1. PdAs2 (100) deposited on Sr2Nb5O9 (001): r²SCAN+rVV10 work of separation per unit area 1.43 J/m^2, shortest film–substrate distance 3.12 Å, work function of PdAs2 minus that of Sr2Nb5O9 4.24 eV
2. Cmcm LaRh(010) on Fm-3m Cu(100), fit 3: r²SCAN+rVV10 work of separation per unit area 2.18 J/m^2, shortest film–substrate distance 2.63 Å, work function of LaRh minus that of Cu -1.72 eV
3. Pd2B (010) deposited on Cr3Si (100): r²SCAN+rVV10 work of separation per unit area 3.71 J/m^2, shortest film–substrate distance 2.07 Å, work function of Pd2B minus that of Cr3Si 0.504 eV
4. perovskite CaSnO3 (100) deposited on BP (110): r²SCAN+rVV10 work of separation per unit area 2.47 J/m^2, shortest film–substrate distance 1.45 Å, interface dipole -1.57 eV
5. WN (10-10) deposited on MoB (001), lattice match 2: r²SCAN+rVV10 work of separation per unit area 2.34 J/m^2, shortest film–substrate distance 1.49 Å, work function of WN minus that of MoB 0.409 eV
6. β-(InxGa1−x)2O3 (x = 0.125)/β-Al0.25In0.5Ga1.25O3 heterojunction grown on β-Ga2O3(010): a dielectric-dependent hybrid + spin-orbit coupling (remark: this method failed a lab check: barrier for holes) valence band lineup (β-In0.25Ga1.75O3 measured from β-Al0.25In0.5Ga1.25O3) -0.170 eV
7. BiOCl/WSSe heterobilayer: r²SCAN+rVV10 adhesion energy 14.1 meV/Å², interlayer separation 3.44 Å, interface dipole -0.0351 eV
8. BaO2 (110) deposited on SrMg2N2 (10-11): r²SCAN+rVV10 work of separation per unit area 0.611 J/m^2, shortest film–substrate distance 2.13 Å, interface dipole -1.02 eV
9. BP (110) covered by Th3P4 (110): r²SCAN+rVV10 with HSE06 band edges valence band lineup (Th3P4 measured from BP) 0.112 eV, conduction band lineup (Th3P4 measured from BP) -1.29 eV
10. NiSi2 (110) deposited on PtSi (100): r²SCAN+rVV10 work of separation per unit area 2.33 J/m^2, shortest film–substrate distance 2.24 Å, work function of NiSi2 minus that of PtSi -0.298 eV
11. InGaP2 (110) with a Fe overlayer: r²SCAN with HSE06 band edges (remark: this method failed a lab check: a barrier's change between two contacts on one III–V crystal; this method failed a lab check: a barrier's change between two nitrides or other such compounds on Si or Ge) n-type Schottky barrier height 0.921 eV, p-type Schottky barrier height 0.813 eV
12. ThCu2P2 (0001) covered by BaTe3 (100): r²SCAN+rVV10 with HSE06 band edges valence band lineup (BaTe3 measured from ThCu2P2) -0.939 eV, conduction band lineup (BaTe3 measured from ThCu2P2) 0.0942 eV